* CdPb2O2Cl2 [C2/m, no. 12], free-standing 2D crystal, 1 layer: TM calculated smallest valence-to-conduction band gap at the same k-point 3.292 eV
* monoclinic ZrO2 [P21/c], Lu substituting for Zr, 6.25% Lu: r2SCAN meta-GGA total spin magnetic moment of the cell 1 Bohr magnetons, largest single-site spin moment (m_max) 0.109 Bohr magnetons